With r2SCAN+rVV10 with independent particles and HSE06's gap, at long wavelengths, we obtain for Cs2ScGaBr6 (Fm-3m) an IPA birefringence Δn(0) in the static limit of 0.000 and a long-wavelength refractive index (IPA) of 1.95. With PBEsol, we obtain for cubic Li2PdSb (F-43m) a superconducting coherence length in the clean limit of 2988 nm, a λ⟨ω²⟩ of 162 meV², a λL (clean limit) of 39 nm and an ωln of 12.4 meV. With r2SCAN+rVV10, harmonic, we obtain for tetragonal CsSrAs (P4/nmm) (element: Cs) a lowest zone-center optical phonon frequency (dispersion-corrected r2SCAN, negative if imaginary) of 33 cm^-1, a r2SCAN wavenumber of the highest optical mode at Γ excluding the non-analytical term of 159 cm^-1, a r2SCAN minimum phonon frequency ω_min over cell-doubling modes (< 0 if imaginary) of 15 cm^-1, a largest-magnitude imaginary frequency in the r2SCAN phonon spectrum (shown as negative, 0 if none) of 0 cm^-1, a phonon cutoff frequency from r2SCAN of 181 cm^-1 and a centre of gravity of the r²SCAN vibrational density of states of 90 cm^-1. With PBEsol, we obtain for trigonal Mg6Ta2CdC (P-3m1) (wavelength: 532, thickness: 10) a smallest principal value of ħω_p of 4.17 eV, a reflectance R at λ = 532 nm of 79 %, a −ε1/ε2 at 532 nm of 1.64, a CIE L* of 92, an a* (CIE 1976 L*a*b*) of 0.00 and a b* of 4. Calculations on monoclinic LiBe2F5 (C2) with r2SCAN+rVV10 (remark: without LO-TO splitting) yield a highest optical phonon frequency at Γ of 1003 cm^-1. With r2SCAN, we obtain for InTiTaO6 (Pna21) a calculated Eg of 3.84 eV. Calculations on monoclinic YAl3O6 (C2/m) (temperature: 600) with Boltzmann equation in PET-MAD (on a structure that the potential relaxed and DFT didn't) yield an orientationally averaged κph at T = 600 K from the BTE with MLIP force constants of 6.20 W m⁻¹ K⁻¹, a lattice thermal conductivity along the most conductive direction at 600 K from the Boltzmann transport equation with a machine-learned potential of 7.10 W m⁻¹ K⁻¹, a min. principal κL (600 K, BTE, MLIP) of 4.80 W m⁻¹ K⁻¹, a max/min LTC anisotropy at 600 K (MLIP-BTE) of 1.47, an isotropic average of κl at 600 K in the absence of isotopic disorder (MLFF-based Boltzmann transport calculation) of 6.20 W m⁻¹ K⁻¹ and an average phonon linewidth-to-frequency ratio at 600 K from the Boltzmann transport equation with a machine-learned interatomic potential of 3.4 %. With Boltzmann equation in r2SCAN, we obtain for corundum-type Rh2O3 an orientation-averaged phonon thermal conductivity at 300 K from r²SCAN Boltzmann transport calculations of 66.58 W m⁻¹ K⁻¹ and a lattice contribution to the thermal conductivity κ_lat (300 K, 20 nm grains, r2SCAN) of 11.0 W m⁻¹ K⁻¹. Calculations on LuTaC2 (R-3m) with r2SCAN+rVV10 yield a V/N of 12.3 A^3/atom. With r2SCAN, we obtain for hexagonal ZrNbInC (P-6m2) a theoretical density of 7.63 g/cc, a formation energy ΔEcp relative to the most competing phases of 20 meV atom⁻¹, an E_coh of 6.21 eV per atom and a density of states at the Fermi level of 0.35 per eV per atom. Calculations on monoclinic PbCN2 (C2/m) with r2SCAN yield a hole effective mass in the heaviest direction of 12.01 m_e, a hole density-of-states effective mass of 2.18 m_e, an energy separation to the next band at the valence band maximum of 0.26 eV, a smallest energy separation to the next band among states near the valence band maximum of 0.05 eV, an in-plane m*h,max/m*h,min of 6.2 and a hole effective mass along the lightest in-plane direction of 0.35 m_e. With an independent-particle absorption spectrum (r2SCAN, shifted to HSE06's gap), we obtain for monoclinic TiSnO4 (P2/c) (gap: HSE06, wavelength: 589, thickness: 500) a calculated optical absorption edge minus bandgap of 0.29 eV, a polarization anisotropy of the absorption onset of 0.09 eV, an α at λ = 589 nm of 0.00 per μm, a maximum theoretical power conversion efficiency (PCE) of a solar absorber layer 500 nm thick of 0.0 %, a refractive index n (λ = 589 nm) of 2.23 and a Δn(589 nm) of 0.064. With PBE, we obtain for Lu3Ni4Ir2B3 (C2) a theoretical density of 11.72 g/cc, a formation energy ΔEcp relative to the most competing phases of 6 meV atom⁻¹, an E_coh of 6.04 eV per atom and a density of states at the Fermi level of 0.34 per eV per atom. With r2SCAN, we obtain for orthorhombic Ga2SiO5 (Cmc2_1) a high-frequency dielectric constant of 2.80, a wavenumber of the lowest optical phonon at the Γ point of 78 cm^-1 and an ω_max(Γ) with LO–TO splitting of 1131 cm^-1. Calculations on orthorhombic CsBi3S5 (Pnma) (spin polarization neglected) with r2SCAN+rVV10 yield a heat of formation of -0.69 eV per atom. With r2SCAN, for the best-conducting or the mean polarisation, we obtain for CaHgGe (P63/mmc) a lowest plasmon energy (best-conducting or mean polarization) of 11.63 eV. With r2SCAN, we obtain for tetragonal Pt2NiSi (I4/mcm) an energy width of the hyperbolic regime of 0.00 eV, a metric chroma (C*) of 2, a CIE L* of 82, an a* (CIE 1976 L*a*b*) of 0.00, a b* of 2 and a smallest principal value of ħω_p of 1.63 eV. With an optimally tuned hybrid (PBE-based, with a spin-orbit correction), we obtain for triclinic LiWO3(OH) (P-1) a calculated difference between the minimum direct gap and the fundamental gap with the optimally tuned hybrid functional of 0.63 eV. With r2SCAN, we obtain for AgHgGaSe3 (C2221) a net magnetic moment μ of 0.00 μB per atom. With r2SCAN+U, we obtain for Zn3WO6 (R3) a heat of formation of -1.88 eV per atom. Calculations on tetragonal Li2Zn2Ga3P5 (I-4m2) with r2SCAN+rVV10 yield a calculated minimum direct energy gap of 1.41 eV. With r2SCAN, we obtain for monoclinic Cs2SiCl4 (Cm) a V/N of 35.5 A^3/atom. With HSE06, we obtain for TlNdO2 (Fd-3m) (remark: 4f levels left out) a calculated minimum direct energy gap of 3.05 eV. With r2SCAN, we obtain for orthorhombic LiCuZrS3 (Cmcm) a heat of formation of -1.36 eV per atom. Calculations on trigonal Ca3Ge3Te2S4 (P-3m1) with an independent-particle absorption spectrum (r2SCAN, shifted to HSE06's gap) (remark: by direct transitions alone, 0.04 eV above the indirect gap) yield an absorption onset (α = 1 μm⁻¹) of 1.29 eV. With r2SCAN, we obtain for TlIF (C2/m) a high-frequency dielectric constant of 4.37. With evGW0, we obtain for monoclinic NaLiNb2O6 (Pc) a calculated Eg of 5.21 eV. Calculations on GeTeSe (I212121) with HSE06 yield a calculated minimum direct energy gap of 1.45 eV. Calculations on tetragonal CaLaTc4Si4 (P4/nmm) with r2SCAN (remark: the magnetic order is undecided) yield a net magnetic moment μ of 0.06 μB per atom. With PBEsol, quasi-harmonic to first order, we obtain for cubic La3AlO (Pm-3m) an αL (directional mean, 300 K, PBEsol) of 9.5 10⁻⁶/K, an average linear thermal expansion coefficient from 300 to 1000 K calculated with PBEsol of 10.2 10⁻⁶/K, a GGA-PBEsol mean Grüneisen coefficient at 300 K of 1.28 and a thermal pressure coefficient αK_T at 300 K (PBEsol) of 2.05 MPa/K. With r2SCAN, we obtain for trigonal CaMg5SbAs3 (P3m1) a hole density-of-states effective mass of 1.84 m_e, an energy separation to the next band at the valence band maximum of 0.00 eV, a smallest energy separation to the next band among states near the valence band maximum of 0.00 eV and a limited electron density-of-states effective mass of 1.57 m_e. Calculations on FePS (P21/c) (temperature: 300, grain: 50) with Boltzmann equation in PET-MAD (on a structure that the potential relaxed and DFT didn't) yield an orientationally averaged κph at T = 300 K from the BTE with MLIP force constants of 69.80 W m⁻¹ K⁻¹, a lattice thermal conductivity along the most conductive direction at 300 K from the Boltzmann transport equation with a machine-learned potential of 72.10 W m⁻¹ K⁻¹, a min. principal κL (300 K, BTE, MLIP) of 66.9 W m⁻¹ K⁻¹, a max/min LTC anisotropy at 300 K (MLIP-BTE) of 1.08, an isotropic average of κl at 300 K in the absence of isotopic disorder (MLFF-based Boltzmann transport calculation) of 73.60 W m⁻¹ K⁻¹ and an average phonon linewidth-to-frequency ratio at 300 K from the Boltzmann transport equation with a machine-learned interatomic potential of 0.1 %.